Formula, Case, Functional, Remark, Reaction entropy at 298 K and 1 bar [J/(mol K)], Zero-point contribution to the reaction enthalpy [kJ/mol]
gas-phase addition reaction of MoO₂F₂ with SiH₂Cl₂ giving MoO(SiH₂ClO)ClF₂, -, ωB97X-D3(BJ), -, -167.2, 5.3
gas-phase ligand exchange between Ir(CH₂CHCH₂)(CO)₃ and Al(CH₃)₃ to form Ir(CH₃)(CO)₃ and Al(CH₂CHCH₂)(CH₃)₂, -, ωB97X-D3(BJ), -, 27.6, 0.9
homogeneous gas-phase protolytic reaction between CuI and HCOOH producing Cu(HCOO) and HI, -, ωB97X-D3(BJ), -, -10.1, -15.7
the gas-phase abstraction SiHCl3 + O → SiCl3 + OH, -, ωB97X-D3(BJ), -, 28.2, -2.2
the gas-phase reaction HfI4 + Si(OH)(NH2)3 → Hf(OSi(NH2)3)I3 + HI, second reactant: a molecular model of a silanol on nitride; surface modeled: silicon nitride, ωB97X-D3(BJ), "the new group bends back onto the metal, which a surface may not allow", -29.5, -8.5
the gas-phase ligand exchange GeCl4 + Al(C2H5)3 → GeCl3CH2CH3 + Al(C2H5)2Cl, -, ωB97X-D3(BJ), -, 16.5, 5.5
abstraction RhH(CO)₄(g) + CH₃(g) → Rh(CO)₄(g) + CH₄(g), -, ωB97X-D3(BJ), -, -3.3, 15.7
gas-phase ligand exchange between NbBr₅ and SiH₂Cl₂ to form NbBr₄Cl and SiH₂BrCl, -, ωB97X-D3(BJ), -, 13.2, 0.0
insertion reaction ScBr₃ + SiH₂ → Sc(SiH₂Br)Br₂ in the gas phase, -, ωB97X-D3(BJ), the bond is only partly broken in the product, -148.2, 14.2
the gas-phase reaction RuCp2 + C6H5OH → Ru(OC6H5)Cp + CpH, "second reactant: a molecular model of a phenolic hydroxyl; surface modeled: an oxidised carbon mask, or a resist", ωB97X-D3(BJ), "the new group bends back onto the metal, which a surface may not allow", 32.3, -8.0
homogeneous gas-phase protolytic reaction between HfCl₄ and HCOOH producing Hf(HCOO)Cl₃ and HCl, -, ωB97X-D3(BJ), -, -8.8, -11.6
the gas-phase ligand exchange HfCl4 + AlH(CH3)2 → HfHCl3 + Al(CH3)2Cl, -, ωB97X-D3(BJ), -, 13.7, 1.4
gas-phase abstraction Ru(EtCp)(dmpd) + CH3 → Ru(cyclo[C(CH2CH2)CHCHCHCH])(dmpd) + CH4, "dmpd: 2,4-dimethylpentadienyl", ωB97X-D3(BJ), -, -13.2, 5.5
abstraction MoF₆(g) + SiH₃(g) → MoF₅(g) + SiH₃F(g), -, ωB97X-D3(BJ), -, 35.0, 6.9
oxidative addition reaction Pt(CH₃)₂ + H₂O → PtH(CH₃)₂(OH) in the gas phase, -, ωB97X-D3(BJ), -, -140.2, 6.9
gas-phase ligand exchange between TaBr₅ and Al(CH₃)₂Cl to form TaBr₄Cl and Al(CH₃)₂Br, -, ωB97X-D3(BJ), -, 7.0, 0.4